When a neutral cesium monovacancy (VCs) in CsScBr2Cl [Cmmm, #65] (under +2.25% of biaxial strain in the (110) plane, 30-atom cell, from the pure elements) is calculated with PBE (remark: doubtful: it includes the strain energy of another functional's geometry), the ΔE_f is 0.86 eV.
When a neutral Ta interstitial in Li5TaO5 [C2/m] (33-atom cell, from the pure elements) is calculated with WC (remark: doubtful: it includes the strain energy of another functional's geometry), the ΔE_f is 4.83 eV.